DFT results

compound & symmetry & case & method & result \\
\hline
tetragonal K4WO5 & #79 & - & r2SCAN-L & m_e* 0.74 m_e \\
C6H8N3S5Re & P-1 & - & HSE06+D3(BJ) & average volume per atom 13.6 Å³ per atom \\
tetragonal Y2SiCrO8 & #82 & pressurized to 6 GPa & DFT-PBEsol & computed minimum direct band gap 1.025 eV \\
cubic KHgBr3 & #221 & - & DFT-PBEsol & isotropic Poisson ratio (VRH) 0.370; longitudinal acoustic velocity (polycrystalline average) 2.888 km/s; transverse wave speed c_T in a polycrystalline solid 1.312 km/s; Debye temperature (elastic) 136.9 K \\